First-principles data

With DFT-HSE06, we obtain for Se substituting for S (Se_{S}) in tetragonal LaSF (space group No. 129) (sublattice concentration 1/8) a lattice constant a of 4.053 Å, a lattice constant c of 7.011 Å, a mean distance from the doped site to its 13 nearest neighbours of 3.238 Å and a change in volume per atom of 1.054 %. Calculations on Cu substituting for Co (Cu_{Co}) in tetragonal CoSr2O2Cl2 (space group No. 139) (sublattice concentration 1/5) with DFT-r2SCAN yield a lattice constant a of 4.028 Å, a lattice constant c of 15.35 Å, a mean distance from the doped site to its 4 nearest neighbours of 2.008 Å and a change in volume per atom of 0.247 %. With DFT-r2SCAN, we obtain for tetragonal AlCd2LiSe4 (space group No. 82) a lattice constant a of 5.892 Å and a lattice constant c of 11.84 Å. Calculations on Ru2Pt2NiAl5 (space group P4/mmm) with DFT-r2SCAN yield a lattice constant a of 3.039 Å and a lattice constant c of 14.48 Å. Calculations on Bi substituting for Te (Bi_{Te}) (next to 1 Cd and 5 Pb) in triclinic CdPb5Se3Te3 (space group No. 1) (sublattice concentration 1/6) with DFT-r2SCAN yield a lattice constant a of 4.407 Å, a lattice constant b of 7.705 Å, a lattice constant c of 11.77 Å, a mean distance from the doped site to its 6 nearest neighbours of 3.176 Å and a change in volume per atom of 0.215 %. Calculations on Ge substituting for Sn (Ge_{Sn}) in hexagonal SnAg2La (space group No. 194) (sublattice concentration 1/8) with DFT-r2SCAN yield a lattice constant a of 4.788 Å, a lattice constant c of 9.656 Å, a mean distance from the doped site to its 6 nearest neighbours of 2.822 Å and a change in volume per atom of -0.834 %. With DFT-PBEsol, we obtain for Fe substituting for Cr (Fe_{Cr}) in monoclinic CrWNbN3 (space group No. 8) (sublattice concentration 1/4) a lattice constant a of 5.017 Å, a lattice constant b of 2.870 Å, a lattice constant c of 8.348 Å, a mean distance from the doped site to its 5 nearest neighbours of 2.112 Å and a change in volume per atom of 0.128 %. Calculations on Nb substituting for Hf (Nb_{Hf}) (13-fold site) in tetragonal PdHf4 (space group No. 139) (sublattice concentration 1/20) with DFT-r2SCAN yield a lattice constant a of 3.186 Å, a lattice constant c of 20.08 Å, a mean distance from the doped site to its 13 nearest neighbours of 3.086 Å and a change in volume per atom of -0.749 %.